Computed values

RhLi$_2$K$_2$O$_4$ (C2/m)
functional: hybrid DFT (HSE06)
remark: doubtful
calculated largest spacing between adjacent energy levels near the Fermi level: 1.199 eV

In4PAsSb2 (I-42m), neutral As interstitial, 32-atom cell, from the pure elements
functional: DFT (r2SCAN)
remark: doubtful
ΔE$_f$: 2.15 eV

FeHf$_4$, (100) slab, about 12 Å thick
functional: hybrid DFT (HSE06)
net magnetization: 0.14 μ_B/atom

Ni$_3$Pt$_3$Mo (0001) surface (P6$_3$/m), 6.4 Å film
functional: DFT (PBEsol)
specific surface energy: 2.07 J m-2

CaSr$_8$ (0 0 1) surface (I4/mmm), 8.8 Å film
functional: hybrid DFT (HSE06)
remark: doubtful: it includes the strain energy of another functional's geometry
specific surface energy: 0.35 J m-2

PtNiO$_3$ (R$\bar{3}$)
functional: r²SCAN+rVV10
remark: not the ground state
orientationally averaged effective hole mass (harmonic average): 1.368 m_e
max. atomic spin moment m$_s$: 1.632 μ_B

A15 Nb3Ge (Pm-3n), Sc substituting for Ge, 1 in 8
functional: hybrid DFT (HSE06)
energy of substitution: 1.72 eV

L10 NiCo (1 1 0) surface, 3.4 Å film
functional: DFT (PBEsol)
calculated bandgap energy: 0.00 eV